Computed values

Calculations on a N-on-O substitution (NO) in Cs2IrOCl5 (No. 63) (1 in 4) with r²SCAN+rVV10 yield a net spin moment of the cell of 7 μB and a largest spin moment on one atom of 0.839 μB.